compound; symmetry; case; theory; remark; result
InGaZnO4 (amorphous, quench rate = 3 K/ps); -; O atom (bonded to 1 In, 2 Ga and 1 Zn at 1.93 to 2.46 Å), quenched structure 7, no defects; r2SCAN; "such values missed their lab check; a learned potential made the glass; the sign means little, as η is near 1"; "¹⁷O C_Q -2.65 MHz; quadrupole asymmetry parameter η 0.91"
β-Ga2O3; C2/m; C on O's site, charge +4, at a 4-fold site of Ga and a 3-fold site of O, C1 symmetry, local vibrational mode: the 2nd highest of 3 found about its light atoms; RPBE at r2SCAN's lattice; "its lab check passed, but had no case like this; further local modes may be missing"; harmonic mode frequency ω (80-site supercell, Brillouin zone sampled at one point) 1329 cm-1
amorphous Si36F8O68 representing fluorosilicate glass (SiOF) with 7 at.% F; -; reaction Si-F + H2 → Si-H + HF of one molecule with one Si-F bond, evaluated at one typical 1.58 Å bond, with the attacked Si centre forming one Si–F bond (1.58 Å) and three Si–O bonds (1.60, 1.61, 1.61 Å), and the displaced F linked to 1 Si; PBE0-D3(BJ) on r2SCAN+rVV10 geometries; "not checked against measurements; the glass is a bond-switching model"; energy of the pre-reaction complex relative to the gas-phase molecule and the bare glass -0.12 eV
the aqueous cleavage of the Si-Si bond of SiH2(SiH3)-SiH3 (a cluster model of silicon) by HF2⁻; -; 3 further explicit waters, etchant at 1 mol/L, associative path; B3LYP-D4/C-PCM; "this method missed its lab check; rough, as its top isn't a saddle"; ΔG at 25 °C from the lower to the upper of the two points defining the ωB97M-V barrier 129.6 kJ/mol
breakdown of AlH(CH3)2 already adsorbed on Al/Rh-terminated RhAl(110) into AlH(CH3)* and CH3*; -; -; harmonic transition-state theory on optB88-vdW//rev-vdW-DF2; "the same calculation in rev-vdW-DF2 missed its lab check on barriers; a bond is so stretched that an adsorbate may be little more than its pieces; only an estimate, as no saddle converged"; "log10(k_1/s⁻¹), forward step, T = 200 °C 8.9; log10(k_1/s⁻¹), forward step, T = 300 °C 9.4; log10(k_1/s⁻¹), forward step, T = 400 °C 9.8; log10 of the reverse rate constant in s⁻¹ at 300 °C, per site at unit coverages 9.3"
delta-AuSn; P63/mmc; (0001) top surface, current along [11-20], single crystal with fully diffuse surfaces; r2SCAN + a Boltzmann size-effect model; "not checked against measurements; its bulk resistivity comes from a calculation that missed its lab check"; "resistivity of a 5 nm wide square wire at 295 K 33.7 μΩ·cm; resistivity of a 10 nm wide square wire at 295 K 22.0 μΩ·cm; resistivity of a 20 nm wide square wire at 295 K 16.2 μΩ·cm"
electron-impact fragmentation of ZnCl(O2CH) gas into the cation Zn(O2CH)⁺ and the atomic anion Cl⁻; -; -; B2GP-PLYP-D3(BJ)//ωB97X-D3(BJ); not checked against measurements; thermodynamic threshold energy at 0 K 9.10 eV
amorphous HfO2 with 6.7 OH per 100 Å² of surface; -; "reaction O-H* + HfI4 → O-HfI3* + HI at a full inhibitor layer of bis(dimethylamino)dimethylsilane (bound by SiMe2(NMe2)2 + H* → SiC4H12N* + C2H7N; 1.7 per nm²), less one molecule per cell,, surface cell area 1.19 nm²"; ωB97M-V//r2SCAN+rVV10; "not checked against measurements; one patch of a glass that a learned potential made; other bonds change too"; "ΔE_rxn (separated reactants → adsorbed products) -2.50 eV; ΔE, separated reactants → separated products -2.04 eV"
4H-carborundum; P63mc; carbon–hydrogen complex (C_{Si}–H_{i}), at the k site of Si, total magnetic moment 1 μ_B for q = 0 and 0 μ_B for q = -1; r2SCAN; this method missed its lab check; "(0/-) defect level above the top of the valence band 2.23 eV; (0/-) defect level below the bottom of the conduction band 0.38 eV"
orthorhombic titanium disilicide; Fddd; off-center substitutional B at the Ti site, a shortest, b intermediate, c longest; r2SCAN + defect scattering theory; "not checked against measurements; another form has nearly the same energy"; "Tr(Δρ_0)/(3c) (c → 0) 25.4 μΩ cm per at.%; specific residual resistivity along the a axis (dilute limit) 23.4 μΩ cm per at.%; specific residual resistivity along the b axis (dilute limit) 22.6 μΩ cm per at.%; Δρ_0,c per at.% in the dilute limit 30.1 μΩ cm per at.%"
tetragonal diplatinum silicide; I4/mmm; silicon vacancy (V_{Si}); r2SCAN; -; "Ω_rel (supercell size: 216 sites) -10.0 Å³; shortest vacancy–Pt distance 2.41 Å"
Pt(CO)2 adsorbed on Si-terminated PtSi(011) (axes b < a < c); -; -; rev-vdW-DF2; -; "d_min(Pt–Si), adsorbate Pt to surface Si 2.39 Å; minimum Pt-Pt bond length between adsorbate and surface 2.91 Å; max. Pt-C bond length (adsorbate) 1.93 Å; intra-adsorbate C–O bond length 1.15 Å"
hydrogen transfer from adsorbed CNH to the N-terminated ε-TaN(10-11) surface to form adsorbed CN; -; -; rev-vdW-DF2; "this method missed its lab check; a much lower path may exist"; activation barrier relative to the adsorbed reactant 1.17 eV
non-crystalline In–Ga–Zn oxide with [In]:[Ga]:[Zn] = 1:2:1; -; "O vacancy holding two H (charge +1; as H2; the missing O was bonded to 1 In, 1 Ga and 1 Zn; nearest metals Ga at 2.0 Å, Zn at 2.0 Å, In at 2.9 Å, Ga at 3.1 Å and Ga at 3.2 Å)"; LAK on r2SCAN geometries; "not checked against measurements; a learned potential made the glass; this form is never the stable one in HSE06"; "rms EPR linewidth ΔB_rms (whole pattern, In, Ga and H hyperfine structure) 83.6 mT; root-mean-square width of the entire electron spin resonance spectrum arising from indium, gallium and hydrogen hyperfine interactions (neglecting the nucleus that broadens it most) 10.2 mT; spin participation ratio (as a fraction of a cell of about 170 atoms) 0.034"
amorphous SiO2 with 4.1 OH per 100 Å² of surface; -; "HfCl4 adsorbed on a full inhibitor layer of CF3COOH (bound by CF3COOH + OH* → C2O2F3* + H2O; 3.4 per nm²), less one molecule per cell,, A = 1.45 nm², P = 10 Pa"; transition-state theory on optB88-vdW//r2SCAN+rVV10; "not checked against measurements; one patch of a glass that a learned potential made; the slab has a lower form; with estimated vibrations"; log10 of the equilibrium fractional coverage by the intact molecule at 250 °C, ignoring reactions -5.0
Al3Ir; P63/mmc; interstitial Al; r2SCAN; "not checked against measurements; may depend on the cell's size; may not be converged with the cell's size; uses lower magnetic states in which it wasn't relaxed; the crystal distorts easily, so it may depend on the cell"; "saddle-point volume minus initial-state volume for a jump along c -9.5 Å³; modulus of the saddle-point imaginary phonon frequency for c-axis migration 4.3 THz"